First-principles data

r2SCAN gives Cs$_2$CuGaLi$_2$S$_4$ (space group Ibam) a magnetic moment per atom of 0.0 μB per atom.

r2SCAN+rVV10 predicts that BiIrSe (space group Pmn21) has a magnetic moment per atom of 0.0 μB per atom.

r2SCAN gives N$_3$Nb$_2$Ti$_2$ (space group Pmma) a magnetic moment per atom of 0.0 μB per atom.

r2SCAN predicts that Cu3Tl2Sn (space group P6/mmm) has a magnetic moment per atom of 0.0 μB per atom.

r2SCAN predicts that FLi$_2$O$_2$Sc (space group P$\bar{3}$m1) has a magnetic moment per atom of 0.0 μB per atom.

r2SCAN gives Lu5Pd2Au (space group P4/ncc) a magnetic moment per atom of 0.0 μB per atom.

r2SCAN gives CdHf (space group P4/nmm) a magnetic moment per atom of 0.0 μB per atom.

HSE06 gives AlCu$_2$GaO$_4$ (space group Pbcn) a magnetic moment per atom of 0.0 μB per atom.

r2SCAN+rVV10 gives Ag$_4$Ba$_3$ (space group C2/m) a magnetic moment per atom of 0.0 μB per atom.

r2SCAN predicts that silver antimonate (AgSbO$_3$) (space group R$\bar{3}$c) has a magnetic moment per atom of 0.0 μB per atom.

r2SCAN+rVV10 gives Ge$_2$S$_5$Sn (space group P4$_1$2$_1$2) a magnetic moment per atom of 0.0 μB per atom.

r2SCAN gives B$_{12}$MgSi$_2$ (space group Cm) a magnetic moment per atom of 0.0 μB per atom.

HSE06 predicts that barium pentatitanate (BaTi$_5$O$_{11}$) (space group P2$_1$/c) has a magnetic moment per atom of 0.0 μB per atom.

r2SCAN predicts that Al$_3$Ca$_8$ (space group P1) (remark: the magnetic order is undecided) has a magnetic moment per atom of 0.0 μB per atom.

HSE06 gives As$_3$CsO$_6$ (space group P2$_1$) a magnetic moment per atom of 0.0 μB per atom.

r2SCAN predicts that B$_2$CaO$_8$Si$_2$ (space group P$\bar{1}$) has a magnetic moment per atom of 0.0 μB per atom.

HSE06 predicts that B$_8$CeIn$_4$O$_{24}$Sc$_3$ (space group R$\bar{3}$) (remark: the magnetic order is undecided) has a magnetic moment per atom of 0.0 μB per atom.

r2SCAN+rVV10 predicts that CdMgS$_3$Zn (space group Cc) has a magnetic moment per atom of 0.0 μB per atom.

r2SCAN gives CaCu$_4$La (space group P6/mmm) a magnetic moment per atom of 0.0 μB per atom.

PBEsol gives CuIrPr$_2$ (space group P2$_1$/m) (remark: 4f moments left out) a magnetic moment per atom of 0.0 μB per atom.

r2SCAN gives AlCo$_2$W (space group Fm$\bar{3}$m) a magnetic moment per atom of 0.7 μB per atom.

HSE06 predicts that MoN$_4$Zn$_3$ (space group P$\bar{4}$3m) has a magnetic moment per atom of 0.0 μB per atom.

HSE06 predicts that Cd2ZnSe3 (space group Imm2) has a magnetic moment per atom of 0.0 μB per atom.

r2SCAN predicts that BaRuIrB2 (space group I-4m2) has a magnetic moment per atom of 0.0 μB per atom.